DFT results

1. Pt-Pd compound Pt$_5$Pd (P4/mmm), Fe on the Pd site (Fe$_{Pd}$), 1 out of 4: HSE (remark: doubtful) cell spin magnetic moment 17.15 μ_B
2. LiCaAlN2 (P21/c), Ag substituting for Ca, 1 in 8: optPBE-vdW cell spin magnetic moment 0.992 μ_B, largest on-site spin moment 0.196 μ_B
3. CuSiO$_3$ (Pmma), Sn on the Si site (Sn$_{Si}$), 12.5% Sn substitution: GAM (remark: not the ground state) cell spin magnetic moment 8.004 μ_B, largest on-site spin moment 0.600 μ_B
4. CaFeTeO$_6$ (P312), neutral H at an interstitial site (H$_{i}$), 27-atom supercell: LAK cell spin magnetic moment 13 μ_B, largest on-site spin moment 3.737 μ_B
5. fcc Fe (Fm-3m), Ge substituting for Fe, 1 in 27: r2SCAN+rVV10 (remark: doubtful) cell spin magnetic moment 71.69 μ_B
6. ordered InP$_{0.4}$As$_{0.6}$ (Cm), neutral In-site vacancy (V$_{In}$) (site 5 of 5), 30-atom supercell: GGA-PBEsol (remark: doubtful) cell spin magnetic moment 0.231 μ_B, largest on-site spin moment 0.044 μ_B
7. francium zinc phosphide (Fr$_4$ZnP$_2$) (R-3m), neutral P antisite on the Zn site (P$_{Zn}$), 28-atom supercell: HSE cell spin magnetic moment 3 μ_B, largest on-site spin moment 0.461 μ_B
8. Ta-Co compound TaCo$_2$ (Fd-3m), In on the Co site (In$_{Co}$), 1 out of 16: optB88-vdW (remark: doubtful) cell spin magnetic moment 0.002 μ_B
9. Li2CuAsS4 (I-42m), Sb substituting for S, 1 in 20: r²SCAN cell spin magnetic moment 1 μ_B, largest on-site spin moment 0.299 μ_B
10. Ag$_3$NO$_3$Se (R3c), Sb on the Se site (Sb$_{Se}$), 1 out of 4: HSE (remark: doubtful) cell spin magnetic moment 0.250 μ_B, largest on-site spin moment 0.086 μ_B
11. Ni2Mo3O8 (P63mc), Al substituting for Ni (4-fold site), 1 in 4: r²SCAN (remark: doubtful: the moment doesn't fit the electron count, so bands are partly filled on this k-mesh) cell spin magnetic moment 6.579 μ_B, largest on-site spin moment 1.667 μ_B
12. ordered PbS$_{0.625}$Se$_{0.375}$ (Pm), neutral Pb antisite on the S site (Pb$_{S}$) (site 1 of 5), 32-atom supercell: GGA-PBEsol (remark: doubtful: the moment doesn't fit the electron count, so bands are partly filled on this k-mesh) cell spin magnetic moment 1.753 μ_B, largest on-site spin moment 0.367 μ_B
13. hexagonal InGaO$_3$, Ca on the In site (Ca$_{In}$), 1 out of 6: GGA-PBEsol cell spin magnetic moment 1.001 μ_B, largest on-site spin moment 0.067 μ_B
14. potassium niobium oxide (KNbO$_3$) (Pm), Rh on the Nb site (Rh$_{Nb}$), 1 out of 6: PBEsol+SOC cell spin magnetic moment 1.977 μ_B, largest on-site spin moment 0.901 μ_B, maximum absolute m$_{orb}$ over all atomic sites 0.090 μ_B
15. Ca$_4$NBiSe (Cmcm), Sn on the Bi site (Sn$_{Bi}$), 1 out of 4: MGGAC cell spin magnetic moment 0.998 μ_B, largest on-site spin moment 0.338 μ_B
16. Sr3MoO6 (R-3), neutral O vacancy (site 1 of 2), 40-atom cell: AM05 cell spin magnetic moment 2 μ_B, largest on-site spin moment 0.645 μ_B
17. Nb-Co-Ni compound Nb$_2$CoNi$_3$ (P6$_3$/mmc), Ru on the Co site (Ru$_{Co}$), 1 out of 6: GGA-PBEsol (remark: doubtful) cell spin magnetic moment 2.868 μ_B
18. sodium lithium iridium oxide (Na$_2$Li$_2$IrO$_4$) (C2/m), neutral O-site vacancy (V$_{O}$) (4-fold site), 27-atom supercell: r²SCAN cell spin magnetic moment 3 μ_B, largest on-site spin moment 0.584 μ_B
19. B-Nb$_2$O$_5$, Lu on the Nb site (Lu$_{Nb}$), 1 out of 8: MS-B86bl cell spin magnetic moment 2 μ_B, largest on-site spin moment 0.628 μ_B
20. cobalt nitride (Co$_3$N) (P6$_3$22), Fe on the Co site (Fe$_{Co}$), 1 out of 18: HSEsol cell spin magnetic moment 27 μ_B, largest on-site spin moment 3.023 μ_B
21. sodium lithium chromium oxide (NaLi$_2$CrO$_4$) (I-42m), neutral Li antisite on the Cr site (Li$_{Cr}$), 32-atom supercell: r2SCAN+rVV10 (remark: doubtful: the moment doesn't fit the electron count, so bands are partly filled on this k-mesh) cell spin magnetic moment 2.493 μ_B, largest on-site spin moment 0.625 μ_B
22. Mg2V2O7 (C2/c), Au substituting for Mg, 1 in 8: GGA-PBEsol cell spin magnetic moment 1 μ_B, largest on-site spin moment 0.410 μ_B
23. sodium thallium indium sulfide (Na$_2$TlInS$_4$) (P2/m), Cd on the Tl site (Cd$_{Tl}$), 1 out of 4: r2SCAN+D3(BJ) cell spin magnetic moment 0.964 μ_B, largest on-site spin moment 0.094 μ_B
24. ordered Ge$_{1.5}$Si$_{1.5}$N$_4$ (R3), In on the Ge site (In$_{Ge}$), 1 out of 6: N12 cell spin magnetic moment 1 μ_B, largest on-site spin moment 0.408 μ_B